Q: What does r2SCAN+rVV10 give for IrRuSe4 in Pmn2_1, orthorhombic?
A: The net magnetic moment μ is 0.0 μ_B/atom.

Task: estimate the r2SCAN result for HfGe3 in Cmcm, orthorhombic.
Answer: ΔE_f -0.3 eV/atom

Task: estimate the r2SCAN+rVV10 result for GaCuP in P-3m1, trigonal.
Answer: ΔE_f -0.1 eV/atom

In the lab, InSb (F-43m) shows a density of 5.7751 g/cm³ (zincblende, 300 K) and a cohesive energy of 2.81 eV per atom (heats of formation).
Task: estimate the r2SCAN+rVV10 result for indium antimonide-I.
Answer: density ρ 5.67 g/cm3 and cohesion energy 2.92 eV/atom

Task: estimate the r2SCAN+rVV10 result for InS2 in C2/m (no spin).
Answer: ΔE_f -0.6 eV/atom

Task: estimate the r2SCAN+rVV10 result for ScAg2Cl7 in C2/c, monoclinic.
Answer: volume per atom 24 A^3/atom

Q: What does r2SCAN give for TiGa2ZnO6 in C2/m, monoclinic?
A: The ΔE_f is -2.3 eV/atom.

Q: What does r2SCAN give for PdLa2SiO6 in P1, triclinic?
A: The ΔE_f is -2.9 eV/atom.

Task: estimate the r2SCAN result for BiTlCd4As4 in P2/m, monoclinic.
Answer: theoretical band gap E_g 0.0 eV

Q: What does r2SCAN give for the (0001) surface of Ca3Si4 in P6_3/m, hexagonal?
A: The valence band maximum below the vacuum level is 3.3 eV.

Q: What does r2SCAN give for Be19Rh40Si21 in I4/m, tetragonal?
A: The bulk modulus B_0 is 255 GPa.

Task: estimate the r2SCAN result for MoMnC in Pna21.
Answer: modulus of rigidity 107 GPa and modulus of elasticity 270 GPa

Q: What does r2SCAN+rVV10 give for Ag3Sn5Bi2 in I-43m?
A: The volume per atom is 26 A^3/atom.

Q: What does r2SCAN+U give for FeCsBP3O11 in Pnma, orthorhombic?
A: The net magnetic moment μ is 0.0 μ_B/atom.

Q: What does r2SCAN+U+rVV10 give for WMn2O7 in P2_1/c, monoclinic?
A: The ΔE_f is -1.9 eV/atom.

Q: What does r2SCAN+rVV10 give for AuBaP in P6_3/mmc, hexagonal?
A: The modulus of rigidity is 39 GPa and the modulus of elasticity is 98 GPa.

Task: estimate the r2SCAN result for AlZrSc2 in P4/mmm, tetragonal.
Answer: bulk modulus B_0 74 GPa

Q: What does r2SCAN+U give for FeCuAc2O6 in R-3, rhombohedral?
A: The ΔE_f is -2.6 eV/atom.

Q: What does r2SCAN give for Rh2ZnO5 in Cc, monoclinic?
A: The ΔE_f is -1.0 eV/atom.

Task: estimate the r2SCAN+U result for Na3CoC2O6Cl in Fd-3, cubic.
Answer: bulk modulus B_0 55 GPa

Task: estimate the PBEsol result for Ni2Fe4Y3Ge6 in I4/mmm, tetragonal.
Answer: ΔE_f -0.6 eV/atom

Q: What does r2SCAN give for Ni2Cu3 in R-3m?
A: The ΔE_f is 0.0 eV/atom.

Task: estimate the r2SCAN+U result for V3(PO4)2 in C2/m.
Answer: ΔE_f -2.4 eV/atom

Task: estimate the r2SCAN result for PtAs2O6 in P-31m, trigonal.
Answer: bulk modulus B_0 173 GPa